## Rb₂BaPu₂O₇ (I4/mmm)
r2SCAN+U results
dNN(Pu–O): 1.97 Å
dNN(Rb–O): 2.85 Å
dNN(Ba–O): 2.94 Å

## Y₂Ni₃RuP₄ (P4̄m2)
r2SCAN results
P 3p orbital occupancy per atom: 3.7
centre of gravity of the occupied P 3p states with respect to the Fermi energy: -5.07 eV

## Sn2Mo15S19 (P63/m)
r2SCAN results
total magnetic moment per atom: 0.05 μ_B/atom

## ZnIn₂Se₂S₂ (C2)
r2SCAN+rVV10 results
Zn 3d orbital occupancy per atom: 10
band center ε_3d − E_VBM of occupied Zn states: -6.27 eV
In 5s orbital occupancy per atom: 1.0
band center ε_5s − E_VBM of occupied In states: -6.12 eV
In 5p orbital occupancy per atom: 1.6
Se 4p orbital occupancy per atom: 4.6